When Ba3NaO (Amm2, #38) is calculated with r2SCAN, the atomic volume is 47.2 Å³ per atom.